When the Σ5(310) GB in Mo with two B solutes is calculated with VASP (PBEsol), the γGB is -2.37 J/m², the embrittling energy is -1.03 eV per solute and the grain boundary expansion is 0.485 Å.